Simulation summary

crystal & symmetry & case & functional & remark & wavenumber of the lowest-lying optical phonon at the Brillouin zone centre (negative if imaginary) [cm-1] \\
\hline
cubic cobalt(II,III) oxide & - & +4.5% (001) biaxial strain, out-of-plane dimension fixed & DFT (PBE) & doubtful & 139.3 \\
Ca3ZnO4 & Pmm2, orthorhombic & - & SevenNet-l3i5 (machine-learned potential) & - & -160.6 \\